* Ag2CdGeTe2Se2 in C2: derived from HSE06, and from the study of doping limits (r2SCAN+rVV10, against HSE06's band edges) span between the two doping limits 0.32 eV
* CuIn3Sb2Te2 in Fmm2: HSE06+D3 volume 31.3 Å³ per atom
* Mo3Al2C in P4_132: r2SCAN energy of formation -0.20 eV per atom
* Ba2Ru3O10 in C2/m: r2SCAN bulk modulus 116 GPa